Computed values

formula  symmetry  method  remark  heat of formation [eV atom⁻¹]
Ni2Ge3O8  C2/m  r2SCAN+rVV10  -  -1.62
Zn3SeTe2  Pmm2  rev-vdW-DF2  -  -0.57
Ag4HfSc  P4/mmm  r²SCAN  -  -0.15
PdScMg2  F-43m  vdW-DF3-opt1  -  -0.41
Cu2TaMg  P4/mmm  MACE-MPA-0 (machine-learned potential)  -  0.03
Mg3BN3  P6_3/mmc  PET-OMat-S (machine-learned potential)  -  -0.92
PtTiSi  Pnma  r2SCAN+rVV10  doubtful: it includes the strain energy of another functional's geometry  -1.09
CaCl4  P-1  GGA-PBEsol  -  -1.50
Ga4Te5Se  Cm  vdW-DF2  -  -0.25
InTi2C  P6_3/mmc  GGA-PBEsol  -  -0.77
HfTi2  P-6m2  SCAN  -  0.05
NbMoW  Imma  HSE  -  0.11
Ag4SiGeTe6  Cm  vdW-DF-cx  doubtful: it includes the strain energy of another functional's geometry  0.12
ZrHf2C2  R-3m  RPA@r2SCAN  doubtful: it includes the strain energy of another functional's geometry  -0.85
LiNbO3-type ZnGeO3  -  r2SCAN+D3(BJ)  -  -1.77
Tl2AlZn3Y3La3  Imm2  r2SCAN+SOC  -  -0.43